First-principles data

crystal & symmetry & method & result \\
\hline
monoclinic BaSrMgLaTe4 & P2/m & PET-OMat-S (machine-learned potential) & frequency of the lowest Γ-point optical mode (negative values denote imaginary frequencies) 46.28 cm⁻¹ \\
cubic Ba2CoZnSe6 & Fm-3m & SOGGA11 & V/N 24.1 Å^3/atom \\